1. substitutional Sn on the Ru site at the Σ5(310)[001] symmetric tilt grain boundary of CsCl-type RuAl, GB solute coverage = 1.18 atoms nm⁻²: DFT-r2SCAN shortest Sn-Al distance 2.54 Å, shortest Sn-Ru distance 2.58 Å, Bader charge of the Sn solute -0.03 e, expansion normal to the boundary, relative to the clean one 0.09 Å
2. acetylacetone (enol) adsorbed on bare wurtzite ZnO(10-10), 0.75 intact molecules per nm²: HSE06-D3//r2SCAN+rVV10 (remark: at best metastable, as a reacted form is lower in r2SCAN+rVV10) adsorption energy (negative if bound) -1.67 eV
3. SiMe3Cl adsorbed on bare GaAs(110), coverage 0.74 per nm², intact: r2SCAN+rVV10 deformation energy of the surface 0.06 eV, deformation energy of the adsorbate 0.07 eV, interaction energy of the deformed adsorbate and surface -0.74 eV, nonlocal dispersion term of the adsorption energy -0.34 eV
4. P21/c Hf0.5Zr0.5O2 co-doped with 6.25% Y and 6.25% Gd on the cation sublattice, charge-compensated by vacancies on 3.12% of O sites, unstressed, disorder represented by a single Hf14Zr14Y2Gd2O62 quasirandom cell: r2SCAN+rVV10 density 7.713 g/cm³, effective polar phonon frequency 336 cm-1
5. gas-phase dissociative ionization e⁻ + i-C3F7CN → (CF3)2CCN + F⁺ + 2 e⁻, parent molecule: heptafluoroisobutyronitrile: ωB97M-V//ωB97X-D3(BJ) thermochemical threshold energy at 0 K 21.59 eV
6. reaction Si(NCO)(g) + e⁻ → Si⁻(g) + NCO(g): CCSD(T)//ωB97X-D3(BJ) (remark: not checked against measurements) thermochemical threshold energy at 0 K 3.22 eV
7. Au (Fm-3m), Os_Au at the (111) intrinsic stacking fault: DFT-r2SCAN (remark: this method missed its lab check) change in the fault energy per 1% of sites (estimated for a dilute random solution) 6.7 mJ/m²
8. Al(CH3)Cl* dissociation into AlCl* and CH3* on Mo(321): harmonic transition-state theory on rev-vdW-DF2 (remark: this method missed its lab check on barriers) log10 of the forward rate constant in s⁻¹ (200 °C) 10.5, log10 of the forward rate constant in s⁻¹ (300 °C) 10.8, log10 of the forward rate constant in s⁻¹ (400 °C) 11.1, log10 of the backward rate constant in s⁻¹ (300 °C, per site at unit coverages) 3.9
9. the third transition state in the aqueous cleavage of the Ta-O bond of TaO(OH)2-OTaO(OH)2 (a cluster model of Ta2O5) by two HF, 3 further explicit waters, etchant at 1 mol/L, its parts already together, a path on which the metal first binds the new group; at this point: 2 H transfers: ωB97M-V/SMD//B3LYP-D4 Ta-O Wiberg bond order (bond to the leaving group) 0.66, intrinsic atomic orbital charge on the central Ta 1.96 e, intrinsic atomic orbital charge on the leaving O -0.81 e
10. the reaction SiBr3* → SiBr2* + Br* on Si-terminated Mo3Si(110): rev-vdW-DF2 (remark: not checked against measurements) reaction energy (each species adsorbed separately) 0.01 eV
11. the gas-phase dissociative ionization e⁻ + InCl2(OH2) → InCl(OH2) + Cl⁺ + 2 e⁻: r2SCAN-D4//ωB97X-D3(BJ) (remark: not checked against measurements) thermochemical threshold energy at 0 K 15.34 eV
12. GaN with dual cation substitution by Ca (33.3%) and Ta (16.7%) in the layered-hexagonal (h-BN-type) phase, layers held planar, unstressed, disorder represented by a single Ga24Ca16Ta8N48 quasirandom cell: DFT-r2SCAN (remark: not checked against measurements) lattice constant a 3.683 Å, lattice constant c 4.525 Å
13. the gas-phase dissociative electron attachment e⁻ + Hf(tBu)(OMe)3 → Hf(tBu)(OMe)2 + OCH3⁻: r2SCAN-D4//ωB97X-D3(BJ) (remark: not checked against measurements) thermochemical threshold energy at 0 K 3.72 eV
14. [MnF3(H2O)3]⁻ anion in water, distorted octahedral, sextet: B3LYP-D4/C-PCM with no outer waters O-H bond length of the most positive H 0.970 Å, zero-point energy 198.0 kJ/mol, coordination number of Mn 6
15. SiBr2Cl* on Si-terminated t-MoSi2(112): rev-vdW-DF2 (remark: this method missed its lab check) formation energy (against HCl(g), SiH4(g), HBr(g) and H2(g)) -3.56 eV
16. TiO2 in the rutile structure with Si occupying 1 of the Ti sites in 8 formula units, (110) epi film, biaxial strain 0%, SG C2/m, ideal rutile axes a ≤ b: DFT (LDA) (remark: the same calculation in r2SCAN+rVV10 missed its lab check; for one orientation of the dopants; r2SCAN+rVV10 missed a lab check of how strain shifts anatase's soft mode; undoped rutile TiO2 comes out much too soft) soft-mode frequency along a 160 cm-1, soft-mode frequency along b 160 cm-1, soft-mode frequency along c 124 cm-1, soft-mode share of the ionic permittivity along a 0.29, soft-mode share of the ionic permittivity along b 0.29, soft-mode share of the ionic permittivity along c 0.40
17. near-interface H-decorated C_Si defect in the polar-face SiO2/4H-SiC stack, depth 3.2 Å in the 4H-SiC, SiO2 on Si-face (0001), interface 1: DFT-HSE06 (remark: one site in one model; the passivant doesn't stay bonded at the defect; not checked against measurements) binding energy (positive if bound) relative to interstitial H 7.0 Å into the 4H-SiC (Fermi level at the VBM of 4H-SiC) 1.93 eV, binding energy (positive if bound) relative to interstitial H 7.0 Å into the 4H-SiC (Fermi level at mid-gap of 4H-SiC) 1.99 eV
18. gaseous SiCpMe3, name: (cyclopentadienyl)trimethylsilane: ωB97M-V//ωB97X-D3(BJ) (remark: not checked against measurements) vertical ionization energy 8.12 eV, adiabatic ionization energy 7.73 eV
19. Pca2₁ ZrO2 with Y on 6.25% and Nb on 6.25% of the cation sites, (001)-oriented film, ε = -2% (biaxial), one Zr28Y2Nb2O64 special quasirandom structure, monodomain, x1 along the long cell axis, x3 along P referenced to fluorite: DFT-r2SCAN (remark: not checked against measurements) piezoelectric constant e33 -0.80 C/m², piezoelectric constant e31 -1.10 C/m², piezoelectric constant e32 -1.95 C/m², piezoelectric constant e15 -0.08 C/m², piezoelectric constant e24 0.92 C/m²
20. gas-phase reaction PbF3 → PbF2 + F: a collision-limit estimate on ωB97M-V//PBE0-D3(BJ) (remark: not checked against measurements) log10 of an upper bound on the high-pressure rate constant in s⁻¹ (200 °C) 0.4, log10 of an upper bound on the high-pressure rate constant in s⁻¹ (300 °C) 3.2, log10 of an upper bound on the high-pressure rate constant in s⁻¹ (400 °C) 5.1
21. Pt(CH2CHCH)* on Pt(111): rev-vdW-DF2 (remark: this method missed its lab check) formation energy (against Pt(s), CH4(g) and H2(g)) 3.15 eV
22. BF3/TiN(111) (Ti-terminated, clean), 1.08 intact molecules per nm²: rev-vdW-DF2 (remark: the same calculation in r2SCAN+rVV10 missed its lab check) adsorption energy (negative if bound) -1.61 eV
23. V_O with NH added, near the amorphous Al2O3/amorphous InGaZn4O7 interface, 0.1 Å into the a-Al2O3 from interface 1: DFT-HSE06 (remark: one site in one model; a nearby site is lower; a lower state of another sort isn't counted; a lower structure may be missing; includes a wider rearrangement of the stack; not checked against measurements) passivation reaction energy (negative if exothermic) exchanging atoms with N2 molecules and H2 molecules (Fermi level at mid-gap of amorphous InGaZn4O7) 0.66 eV, passivation reaction energy (negative if exothermic) from NH3, releasing H2 (Fermi level at mid-gap of amorphous InGaZn4O7) 1.77 eV
24. AlMe2Cl adsorbed on bare Ti(0001), coverage 0.84 per nm², intact: r2SCAN+rVV10 (remark: the slab's magnetism is unchecked; the slab's magnetism is probably much exaggerated; at best metastable, as a reacted form is lower in r2SCAN+rVV10) shortest bond from adsorbate Al to surface Ti 2.66 Å, shortest bond from adsorbate C to surface Ti 2.34 Å, shortest bond from adsorbate H to surface Ti 2.04 Å, largest change in Al-C bond length on adsorption 0.213 Å, largest change in C-H bond length on adsorption 0.104 Å, largest change in Al-Cl bond length on adsorption 0.021 Å